Computed values

- unsupported 6-cation-layer HfO2 (100) slab cleaved from the monoclinic P21/c phase, 27 Å² surface cell, 1 NH3 added to each of the top and bottom faces: one-shot HSE06 on r2SCAN+rVV10 orbitals and geometries (remark: not checked against measurements; sensitive to the arrangement of H; the k-mesh can miss a band edge) mean ionization potential (IP) of the top and bottom surfaces 6.19 eV, χ (mean of both faces) 0.85 eV, theoretical electronic band gap (counting any surface states) 5.33 eV
- freestanding (011)-oriented ZrO2 thin film 4 cation layers thick, cut from the ferroelectric orthorhombic Pca2_1 phase, polarization along c, 1 OH⁻ adsorbed on the positive surface and 1 H⁺ on the negative surface per 38 Å² cell: r2SCAN+rVV10 (remark: the same calculation in HSE06 missed its lab check; sensitive to the arrangement of H; the k-mesh can miss a band edge) bulk-referenced IP on the positive side of the polarization 7.16 eV, ionisation energy I from bulk Ev at the surface with negative bound charge 6.11 eV
- vacuum-separated Hf0.5Zr0.5O2 (112) slab containing 8 cation planes and constructed from the tetragonal structure (space group P42/nmc), indexed with a = 3.6 Å, b = 3.6 Å, c = 5.2 Å, alternating Hf/Zr planes, +3% in-plane biaxial strain, unpassivated: one-shot HSE06 on r2SCAN+rVV10 orbitals and geometries (remark: this method missed its lab check; it may have no barrier to the lower form; only metastable; the k-mesh can miss a band edge) ionization energy from the bulk VBM averaged over both surfaces 7.72 eV